With r2SCAN molecular dynamics, we obtain for one impact of a neutral 25 eV Kr atom on initially clean buckled-dimer Si(100)-p(2×2) with 10.2 Cl atoms added per nm² (incident along the surface normal, on a trajectory passing 1.55 Å from the Cl atom 0.7 Å below the top and 1.81 Å from the Cl atom 1.9 Å below the top, substrate at 0 K, depth measured down from the topmost host atom, negative above it) (remark: one trajectory, not a mean) a depth of the incident particle at 47.2 fs of 0.37 Å, a depth of the incident particle at 58.9 fs of 0.96 Å, a depth of the incident particle at 126.6 fs of 3.13 Å, a depth of the incident particle at 258.6 fs of 3.11 Å, a depth of the incident particle at 393.6 fs of 0.58 Å and a depth of the incident particle at 516.6 fs of -1.95 Å.